- amorphous In-Zn oxide (In:Zn = 1:1), Zn atom (bonded to 4 O; 3.72 Å from the defect) at interstitial H (charge -1; as a hydroxyl; nearest metals In at 2.6 Å, In at 2.7 Å, In at 2.7 Å, Zn at 2.9 Å and Zn at 3.1 Å): HSE06 on r2SCAN geometries (remark: such values missed their lab check; a learned potential made the glass; metals trap two of the electrons, and in HSE06 such forms are almost never as stable as charge +1; includes a lasting rearrangement of the glass) quadrupole coupling C_Q of ⁶⁷Zn 24.2 MHz